Ag interstitial near the amorphous Al2O3/amorphous InGaZn4O7 interface, d = 0.1 Å into a-InGaZn4O7 (interface 1), coordination 4 O for charge +3 and 4 O + 1 Zn for charge +1 by HSE06 (remark: one site in one model; the glass itself may hold the carrier; includes a wider rearrangement of the stack; the defect moves or rebonds away from this site; not converged with the cell's size; its depth differs with its charge; includes rebonding) -> vertical level above valence band of amorphous InGaZn4O7 (charge +2 to +1) 2.39 eV, relaxation energy after the vertical transition (charge +2 to +1) 1.48 eV, vertical level above valence band of amorphous InGaZn4O7 (charge +1 to +2) -0.18 eV, relaxation energy after the vertical transition (charge +1 to +2) 1.09 eV, mass-weighted displacement ΔQ between the charge states (+2/+1) 26.0 amu^½ Å
a-Ga-Zn-O (cation ratio Ga:Zn = 2:1), Ga atom (bonded to 4 O and 1 H; to 4 O without the defect; 2.10 Å from the defect) at an O vacancy with one H 2.0 Å away (charge -1; as H on metal; the missing O was bonded to 2 Ga and 2 Zn; the metals nearest to the vacant site are Ga at 1.5 Å, Zn at 1.6 Å, Ga at 2.0 Å, Zn at 2.7 Å and Zn at 2.8 Å) by HSE06 on r2SCAN geometries (remark: such values missed their lab check; a learned potential made the glass; metals trap two of the electrons) -> quadrupole coupling C_Q of ⁷¹Ga 14.2 MHz
protolytic elimination of HBr from ScBr2I + HI to form ScBrI2 in the gas phase by CCSD(T)//ωB97X-D3(BJ) (remark: the same calculation in ωB97M-V missed its lab check on transition metals' reaction enthalpies) -> reaction enthalpy at 298 K 11.0 kJ/mol
indium cluster (n = 6) on a monolayer MoSe2 support, prior to any reaction with the substrate by HSE06+D3(BJ)//r2SCAN+rVV10 (remark: the same calculation in r2SCAN+rVV10 missed its lab check; a larger cell may hold a lower, longer shape) -> energy of the heaped or upright form less the flat-lying form 0.31 eV
isolated Ge atom adsorbed on bare α-SiO2(0001) terminated by Si–O–Si siloxane bridges by transition-state theory on rev-vdW-DF2 with r2SCAN+rVV10's prefactor (remark: the same calculation in r2SCAN+rVV10 missed its lab check on barriers; only a scale, as the barrier is under 3 kT) -> rate per path of hopping in the easiest direction (400 °C) 1.9e+11 s⁻¹
Al(111) with no preadsorbed species, band of the skeletal bend at C bonded to O and Ru (mixed with the skeletal bend at Ru bonded to three Al and six C; the 3rd highest in wavenumber of 3 such; one mode per cell) at the reacting site after the step Ru(dmbd)(CO)3 → Ru(dmbd)(CO)2* + CO* (dmbd = 2,3-dimethylbutadiene), cell area 1.1 nm² by rev-vdW-DF2 (remark: not checked against measurements; the product may have lower forms) -> infrared intensity (per cell, field normal to the surface) 0.0 km/mol
zincite (zinc monoxide), pair made of an O vacancy defect and a substitutional Li impurity at the Zn site, charge 0, spin 1/2, about Cs symmetry, nucleus: O with 4 Zn at 1.94 to 1.99 Å, 1.94 Å from the atom with the most spin, mean of 2 alike, the higher in isotropic coupling's size of 2 such by PBEsol on HSE06 geometries (remark: this charge is never the stable one) -> isotropic ¹⁷O hyperfine coupling a -22.2 MHz, axial ¹⁷O hyperfine coupling b (A∥ = a + 2b) -4.91 MHz, quadrupole coupling eQVzz/h of ¹⁷O -0.85 MHz, net spin on the atom (in its Voronoi cell) 0.035 electrons
beta-trisilicon tetranitride in P63/m, substitutional H impurity at the N site, N(2c, on the C₃ axis) site, charge -2, H displaced off the site into an interstitial-plus-vacancy-like configuration, without free-carrier scattering, averaged over directions by r2SCAN + T-matrix and Boltzmann transport (remark: this method missed its lab check on dopants that give free carriers; the defect's scattering is probably a little low; this method makes the pure crystal's conductivity far too high; a defect's relative effect may be much too large) -> threshold defect concentration (lowering the lattice thermal conductivity at 300 K by 10%) 6.7e+18 cm⁻³, threshold defect concentration (lowering the lattice thermal conductivity at 300 K by 50%) 8.8e+19 cm⁻³
monolayer of WSe2, one impact of a neutral 25 eV Ar atom, incident along the normal, on a line that passes 1.12 Å from Se at the top and 1.16 Å from W 1.7 Å below the top, slab at 0 K by RPBE molecular dynamics (remark: not checked against measurements; one trajectory, not a mean) -> greatest depth of the Ar (below the host's highest atom, negative above it) -0.56 Å, greatest recoil energy of any of the slab's atoms 5.86 eV
a-In–Ga–Zn–O with cation ratio In:Ga:Zn = 3:2:1, O atom (bonded to 1 In, 2 Ga and 1 Zn; to 2 In, 1 Ga and 1 Zn without the defect; 2.89 Å from the defect) at an O vacancy with one H 6.8 Å away (charge +1; as H on metal; the missing O was bonded to 2 In, 1 Ga and 1 Zn; the metals nearest to the vacant site are Zn at 1.9 Å, In at 1.9 Å, Ga at 2.3 Å, In at 2.5 Å and In at 3.4 Å) by r2SCAN (remark: such values missed their lab check; a learned potential made the glass; includes a lasting rearrangement of the glass) -> quadrupole coupling C_Q of ¹⁷O 4.04 MHz, field-gradient asymmetry η 0.47
Rh(111) with no preadsorbed species, band of the C-C stretch of CH3 bonded to C (one mode per cell) at the reacting site before the step Et* + H* → C2H6 (earlier: C2H6 dissociates at a bond to H), cell area 1.0 nm² by r2SCAN+rVV10 -> mean length of the stretching bonds 1.517 Å, Cartesian force constant between the bond's two atoms (along the bond) 18.4 eV/Å², share of the named motion in the band 77 %
Ruddlesden-Popper Sr4Ti3O10 with 2 Sr replaced by La and 2 Ti replaced by Sc per 2 formula units, stress-free P1 structure, lowest-energy arrangement identified by PBEsol (remark: not checked against measurements; the Ruddlesden-Popper cell can't hold tilts that may lower it) -> lowest zone-center optical phonon (34-atom cell, no LO-TO splitting) 46 cm-1, highest zone-center optical phonon (34-atom cell, no LO-TO splitting) 788 cm-1
a-In-Zn-O (cation ratio In:Zn = 5:1), O atom (bonded to 3 In and 1 Zn; 3.43 Å from the defect) at an O vacancy holding two H (charge 0; as two H on metals; the missing O was bonded to 3 In; nearest metals In at 1.8 Å, In at 2.2 Å, In at 2.3 Å, In at 3.1 Å and In at 3.3 Å) by r2SCAN (remark: such values missed their lab check; a learned potential made the glass; includes a lasting rearrangement of the glass) -> quadrupole coupling C_Q of ¹⁷O -1.28 MHz, field-gradient asymmetry η 0.75
the reaction CCHCHCHCCHCHC* + O* → CCHCHCCCHCHC* + OH* on Pt(111) by r2SCAN+rVV10//rev-vdW-DF2 (remark: the same calculation in rev-vdW-DF2 missed its lab check) -> activation barrier from the separately adsorbed reactants 1.31 eV
amorphous silicon oxycarbide with 9% C and no H (modelled as Si42C10O64), reaction Si-C + H2S → Si-SH + H-C of one molecule with one Si-C bond, at one 1.97 Å bond picked for a low product, with the attacked Si bonded to 3 O and 1 C, and the leaving C to 4 Si at angles of 100°, 110° and 111° to the bond by rev-vdW-DF2 on r2SCAN+rVV10 geometries (remark: barely checked against measurements; the glass is a bond-switching model; probably about 0.2 eV too low, to judge by coupled cluster on molecules; the highest of 2 saddles) -> transition-state energy (relative to the free gas and the empty glass) 1.73 eV, activation barrier (from the molecule's lowest state beside the bond) 2.17 eV
gaseous Co(CF3)(CO)3, name: tricarbonyl(trifluoromethyl)cobalt by ωB97M-V//ωB97X-D3(BJ) (remark: a ground state's spin is unsure) -> change in the cation's energy on relaxing from the neutral's geometry -0.58 eV, change in the anion's energy on relaxing from the neutral's geometry -0.70 eV
a-In-Ga-O (cation ratio In:Ga = 1:5), Ga atom (bonded to 4 O; 2.27 Å from the defect) at interstitial H (charge -1; as H on metal; nearest metals Ga at 1.5 Å, Ga at 2.3 Å, Ga at 2.9 Å, Ga at 3.3 Å and In at 3.4 Å) by r2SCAN (remark: such values missed their lab check; a learned potential made the glass; usually not the lowest form at this charge) -> quadrupole coupling C_Q of ⁷¹Ga -19.7 MHz, field-gradient asymmetry η 0.67
saturated AlN(10-10) with one Al–OH bond per topmost Al and one N–H bond per topmost N, band of the Al-O stretch of OH bonded to Al and Mo (one mode per cell) at the reacting site after the step O-H* + MoO2Cl2 → O-MoO2Cl* + HCl, cell area 0.9 nm² by rev-vdW-DF2 (remark: the product may have lower forms) -> harmonic wavenumber 727 cm-1
reaction Al(acac)I* → AlI* + acac* on Al/Cu-terminated θ-CuAl2(101), acac: acetylacetonate by rev-vdW-DF2 -> Al-O distance in the transition state (breaking bond) 2.61 Å, magnitude of the transition state's imaginary frequency (rigid slab) 103 cm-1, net Bader charge on the adsorbate in the transition state -0.75 e, zero-point correction to the forward barrier -0.04 eV
a-In-Zn-O (cation ratio In:Zn = 1:2), O atom (bonded to 2 In and 2 Zn; to 2 In and 3 Zn without the defect; 3.20 Å from the defect) at an O vacancy holding one H (charge +1; as H on metal; the missing O was bonded to 2 In and 2 Zn; nearest metals Zn at 1.9 Å, In at 2.0 Å, Zn at 2.3 Å, In at 2.4 Å and Zn at 3.3 Å) by HSE06 on r2SCAN geometries (remark: such values missed their lab check; a learned potential made the glass) -> quadrupole coupling C_Q of ¹⁷O 3.00 MHz
bare (111)-oriented copper surface, surface Cu atom (bonded to H and 9 Cu; level with the adsorbate-free surface's top heavy atom; one of 2 alike) beside the adsorbed product of the step OH* → O* + H* (earlier: OH is adsorbed alone), surface coverage 1.14 nm⁻² by PBEsol ΔSCF on r2SCAN+rVV10 geometries (remark: the product may have lower forms) -> core-level Cu 2p3/2 binding energy (from the Fermi level, calibrated to one measured line) 932.73 eV, core-level Cu 2p3/2 binding-energy shift (relative to the substrate's own line) -0.08 eV
a free-standing (111) film of 6 cation layers cut from polar orthorhombic (Pca21) Hf0.5Zr0.5O2, polar axis c, Hf and Zr in alternate planes, 1×2 cell, with 2 × (OH⁻ added on the positive face and H⁺ added on the negative face), doped with 2 Y for Hf and 1 O vacancy per 91 Å² cell, dopants in the outermost cation layer at the polarization's negative face by PBEsol on r2SCAN+rVV10 geometries (remark: the same calculation in r2SCAN+rVV10 missed its lab check; includes a lasting rearrangement of the host) -> segregation energy from the film's middle (negative if favorable) -1.234 eV per Y
reaction Ni(Me-amd)2* → Ni(CH3NC(CH3)NCH2)(Me-amd)* + H* on Ni/Si-terminated NiSi(111) precovered with 2.6 H per nm², 1.54 nm² cell, Me-amd: N,N'-dimethylacetamidinate by harmonic transition-state theory on RPBE//rev-vdW-DF2 (remark: may be too fast, as any rise to the separated fragments isn't counted) -> log10 of the forward rate constant in s⁻¹ (200 °C) 2.5, log10 of the forward rate constant in s⁻¹ (300 °C) 4.3, log10 of the forward rate constant in s⁻¹ (400 °C) 5.6, log10 of the reaction probability per collision from the gas (300 °C, if the layer doesn't block it) -2.3
wurtzite GaN in P63mc, Zn on Ga's site next to a vacancy of Ga, charge -1, spin 3/2, about C1 symmetry, nucleus: N with 3 Ga at 1.93 Å, 3.54 Å from the atom with the most spin by r2SCAN on HSE06 geometries -> quadrupole coupling eQVzz/h of ¹⁴N 3.33 MHz, net spin on the atom (in its Voronoi cell) 0.742 electrons